Simulation summary

crystal  system  functional  remark  result
amorphous InGaZnO₄  O atom (bonded to 1 In and 2 Ga; 3.66 Å from the defect) at an O vacancy (charge 0; the missing O was bonded to 1 In, 1 Ga and 1 Zn; nearest metals Ga at 1.8 Å, In at 2.1 Å, Zn at 2.4 Å, Ga at 2.8 Å and Ga at 3.2 Å)  LAK on r2SCAN geometries  such values missed their lab check; a learned potential made the glass; it may ionize in a larger cell  quadrupole coupling C_Q of ¹⁷O 3.95 MHz
a-InGaZnO (In:Ga:Zn = 1:3:6)  O atom (bonded to 1 Ga and 2 Zn; 3.56 Å from the defect) at interstitial H (charge -1; as a hydroxyl; nearest metals Ga at 2.4 Å, Zn at 2.5 Å, Zn at 2.6 Å, Zn at 2.7 Å and Ga at 2.9 Å)  LAK on r2SCAN geometries  such values missed their lab check; a learned potential made the glass; metals trap two of the electrons, and in HSE06 such forms are almost never as stable as charge +1; includes a lasting rearrangement of the glass; the sign means little, as η is near 1  quadrupole coupling C_Q of ¹⁷O -4.51 MHz
a-InGaZnO (In:Ga:Zn = 1:1:2)  O atom (bonded to 1 In, 1 Ga and 2 Zn; to 1 In, 1 Ga and 1 Zn without the defect; 2.85 Å from the defect) at an O vacancy (charge 0; the missing O was bonded to 2 Ga and 1 Zn; nearest metals Ga at 1.4 Å, Ga at 1.4 Å, Zn at 2.1 Å, In at 3.1 Å and Zn at 3.2 Å)  r2SCAN meta-GGA  such values missed their lab check; a learned potential made the glass  quadrupole coupling C_Q of ¹⁷O 2.30 MHz; field-gradient asymmetry η 0.54
amorphous In-Ga-Zn oxide (In:Ga:Zn = 3:1:1)  O atom (bonded to 1 In and 2 Zn; to 1 In and 3 Zn without the defect; 1.68 Å from the defect) at an O vacancy holding two H (charge +2; as one H on metal and a hydroxyl; the missing O was bonded to 3 In; nearest metals In at 1.8 Å, In at 2.5 Å, In at 2.7 Å, Zn at 3.3 Å and In at 3.5 Å)  HSE06 on r2SCAN geometries  such values missed their lab check; a learned potential made the glass  quadrupole coupling C_Q of ¹⁷O -4.46 MHz